First-principles data

- C3H9ClOPdS (P21/c, no. 14): r2SCAN+rVV10 shifted to the HSE06 gap refractive index in the long-wavelength limit 1.83, electronic contribution to the dielectric constant 3.34, index of refraction n for 589 nm light 1.87, long-wavelength birefringence 0.155, Δn(589 nm) 0.184, Vd 24
- Sc3MgRh4 (R-3m, no. 166): DFT-r2SCAN unscreened plasma frequency 5.02 eV, Fermi velocity vF (rms) 7.26 ×10⁵ m/s, ρλ 14.8 ×10⁻¹⁶ Ω m², smallest principal plasma frequency 5.00 eV, Drude plasma energy (maximum over directions) 5.05 eV, ρλ product along the best axis 14.7 ×10⁻¹⁶ Ω m²